{"formula": "LiTcO4·3H2O", "sg": "P63mc", "case": "hole transport", "xc": "HSE06 + spin-orbit coupling", "remark": "The holes are so heavy that they may hop rather than move in bands, which the calculation assumes", "Seebeck coefficient at 900 K (doping 1e+18 per cm³) [μV/K]": 888, "Seebeck coefficient at 900 K (doping 1e+19 per cm³) [μV/K]": 689, "Seebeck coefficient at 900 K (doping 1e+20 per cm³) [μV/K]": 490, "Seebeck coefficient at 900 K (doping 1e+21 per cm³) [μV/K]": 290}
{"formula": "SnGaBa2As", "sg": "P21/m", "case": "conduction electrons", "xc": "HSE06 + spin-orbit coupling", "Seebeck coefficient at 900 K (doping 1e+19 per cm³) [μV/K]": 0}
{"formula": "Cu3VSe4", "sg": "P-43m", "case": "electrons", "xc": "HSE06 + spin-orbit coupling", "Seebeck coefficient at 900 K (doping 1e+18 per cm³) [μV/K]": -834, "Seebeck coefficient at 900 K (doping 1e+19 per cm³) [μV/K]": -638, "Seebeck coefficient at 900 K (doping 1e+20 per cm³) [μV/K]": -440, "Seebeck coefficient at 900 K (doping 1e+21 per cm³) [μV/K]": -246}
{"formula": "NiTaP2", "sg": "Pnma", "case": "hole transport", "xc": "r2SCAN + spin-orbit coupling", "remark": "The undoped crystal's own electrons and holes change the coefficient by 10 μV/K or more up to 10²¹ per cm³ at 300 K, up to 10²¹ at 600 K and up to 10²¹ at 900 K, and the second set's often at heavier doping and lower temperature too. Those values hang on the overlap, and on giving electrons and holes the same relaxation time. r2SCAN can close a real gap", "Seebeck coefficient at 900 K (doping 1e+18 per cm³) [μV/K]": 5, "Seebeck coefficient at 900 K (doping 1e+19 per cm³) [μV/K]": 5, "Seebeck coefficient at 900 K (doping 1e+20 per cm³) [μV/K]": 5, "Seebeck coefficient at 900 K (doping 1e+21 per cm³) [μV/K]": 7}
{"formula": "half-Heusler PtTiGe", "sg": "F-43m", "case": "conduction electrons", "xc": "HSE06 + spin-orbit coupling", "Seebeck coefficient at 900 K (doping 1e+18 per cm³) [μV/K]": -825, "Seebeck coefficient at 900 K (doping 1e+19 per cm³) [μV/K]": -631, "Seebeck coefficient at 900 K (doping 1e+20 per cm³) [μV/K]": -433, "Seebeck coefficient at 900 K (doping 1e+21 per cm³) [μV/K]": -240}
{"formula": "10H-silicon carbide", "sg": "P3m1", "case": "hole transport", "xc": "r2SCAN + spin-orbit coupling", "Seebeck coefficient at 900 K (doping 1e+18 per cm³) [μV/K]": 742, "Seebeck coefficient at 900 K (doping 1e+19 per cm³) [μV/K]": 543, "Seebeck coefficient at 900 K (doping 1e+20 per cm³) [μV/K]": 346, "Seebeck coefficient at 900 K (doping 1e+21 per cm³) [μV/K]": 159}
{"formula": "In4IrSr", "sg": "Pmma", "case": "hole transport", "xc": "r2SCAN + spin-orbit coupling", "remark": "The undoped crystal's own electrons and holes change the coefficient by 10 μV/K or more up to 10²¹ per cm³ at 300 K, up to 10²¹ at 600 K and up to 10²¹ at 900 K, and the second set's often at heavier doping and lower temperature too. Those values hang on the overlap, and on giving electrons and holes the same relaxation time", "Seebeck coefficient at 900 K (doping 1e+18 per cm³) [μV/K]": 7, "Seebeck coefficient at 900 K (doping 1e+19 per cm³) [μV/K]": 7, "Seebeck coefficient at 900 K (doping 1e+20 per cm³) [μV/K]": 7, "Seebeck coefficient at 900 K (doping 1e+21 per cm³) [μV/K]": 6}
{"formula": "CdS", "sg": "R3m", "case": "holes", "xc": "HSE06 + spin-orbit coupling", "Seebeck coefficient at 900 K (doping 1e+20 per cm³) [μV/K]": 337}